## Zn4Ag4Ge [I4/mmm]
r2SCAN results
calculated band gap: 0.00 eV

## Sr5MgO6 [C2/m]
r2SCAN results
calculated band gap: 3.93 eV

## ordered LiGaSe1.5Te0.5 [C2]
HSE06 results
calculated band gap: 2.95 eV

## Li7TaO6 [R3]
AM05 results
calculated band gap: 4.45 eV

## ordered In2S2Te0.5Se0.5 [Imm2], [010], [001] shear strain component = +4.5%
HSE06 results
calculated band gap: 2.41 eV

## AlWCN [P3m1]
HSE06 results
calculated band gap: 0.00 eV

## Ga2AlPAs2 [Cm]
HSE06 results
calculated band gap: 2.12 eV

## OsRuP4 [P2/m]
LDA results
calculated band gap: 0.59 eV

## L12 Pt3Ag [Pm-3m], +1.6% (001) biaxial strain
PBEsol+SOC results
calculated band gap: 0.00 eV

## Ru2AuAl3 [P4/mmm]
r2SCAN results
calculated band gap: 0.00 eV

## ordered Hg0.2Zn0.8Te [I-4m2]
HSE06 results
calculated band gap: 1.54 eV

## SiGe [Pmm2]
GW (G0W0@r²SCAN) results
calculated band gap: 1.13 eV
experiment: Si0.5Ge0.5 (alloy, amorphous): optical gap 1.45 eV (film, hydrogenated a-Si,Ge:H, about 50 at.% Ge, glow discharge, Tauc plot)

## BeZn4Se3Te2 [Imm2], -0.5% [010] uniaxial strain
RS-DDH results
calculated band gap: 2.28 eV

## Mo2SnS6 [P-3m1], constrained to the Hf2SnS6 lattice
PBEsol+SOC results
calculated band gap: 0.00 eV

## AcKSe2 [R-3m], -3% (0001) biaxial strain
PBEsol results
calculated band gap: 2.19 eV

## Zn3PBrI2 [Pm]
HSE06 results
calculated band gap: 2.96 eV

## ordered Mg0.5Zn0.5O [P4/mmm], +1% [110] uniaxial strain
SCAN+rVV10 results
calculated band gap: 2.21 eV
experiment: Mg0.5Zn0.5O (alloy): band gap 4.5 eV (film)

## Ba2ZnTe2F2 [P-4m2]
HISS results
calculated band gap: 2.70 eV

## Be2SSe [P-4m2], at 1.5 GPa
DD-r²SCANH results
calculated band gap: 3.91 eV

## TiGe3O8 [C2/m]
r²SCANh results
calculated band gap: 3.23 eV

## SrLaPSe [R3m], +1.6% biaxial strain parallel to (0001), zero out-of-plane strain
TASK results
calculated band gap: 2.16 eV

## Hf2SnPtSe8 [P2/m], +2.4% [100] uniaxial strain, lateral dimensions fixed
HSE06+D3(BJ) results
calculated band gap: 0.00 eV

## Ga5Al3TeSe7 [P3m1], -0.75% biaxial strain in the (0001) plane
HISS+SOC results
calculated band gap: 0.87 eV

## Cu2AlSi [Fm-3m]
HSE06 results
calculated band gap: 0.00 eV

## BCl [P42/nmc], pressurized to 1.5 GPa
HSE06+D3 results
calculated band gap: 4.01 eV

## BeCd3S4 [P-43m]
HSE06 results
calculated band gap: 2.79 eV

## Al6As5Sb [C222], at 2 GPa
r2SCAN results
calculated band gap: 1.53 eV

## rock-salt CaSe [Fm-3m], +1.5% uniaxial strain along [111], other dimensions held
TASK results
calculated band gap: 3.50 eV
experiment: unstrained CaSe (NaCl type, Fm-3m): band gap 3.85 eV (single crystal, 2 K, indirect, X conduction band to Gamma valence band)

## InP [P42/mnm]
LDA results
calculated band gap: 0.65 eV
experiment: InP (phase not stated): band gap 1.34 eV (direct, optical)

## Ga3Al3P5As [P3m1]
HSE06 results
calculated band gap: 2.07 eV

## AuAsO2 [P21/m]
RS-DDH results
calculated band gap: 2.40 eV

## HgF2 [Pnma], +2% uniaxial strain along [100]
PBEsol results
calculated band gap: 0.65 eV